First-principles data

| Compound | Symmetry | System | Theory | Remark | Result |
|---|---|---|---|---|---|
| BiMnO$_3$ | Pnma, No. 62 | (100) surface plane, slab thickness = 11.2 Å | r2SCAN+rVV10 | - | largest spin moment on one atom 3.480 μB |
| Fr$_3$KBr$_2$Cl$_2$ | Cmmm, No. 65 | - | r2SCAN meta-GGA | doubtful | hole mass (harmonic mean over directions) 1.330 m_e |
| SrPt$_2$CuGa | I$\bar{4}$m2, No. 119 | (100) surface plane, slab thickness = 8.3 Å | r2SCAN meta-GGA | - | mean distance to the nearest neighbour 2.610 Å; distance between the film's outermost nuclei 6.298 Å; shortest distance between two atoms 2.454 Å |
| MgHfAgZn | F$\bar{4}$3m, No. 216 | - | r2SCAN meta-GGA | - | lattice constant a 6.582 Å; density 8.759 g/cm³; mean distance to the nearest neighbour 2.850 Å; mean distance from Ag to its 8 nearest neighbours 2.850 Å |